Computed values

## RbK2Mn2F7 (I4/mmm), Al substituting for Mn, 1 in 4
PBEsol results
remark: not the ground state
energy of substitution: -1.88 eV